According to r2SCAN-D4//ωB97X-D3(BJ), the reactant complex of the gas-phase reaction HfCpCl3 + Si(OOH)(OSiH3)3 → Hf(OOSi(OSiH3)3)CpCl2 + HCl (singlet; second reactant: a molecular model of a hydroperoxide; surface modeled: silica) (remark: not checked against measurements) has a H(298 K) − ΣH(free reactants, 298 K) of -48.3 kJ/mol.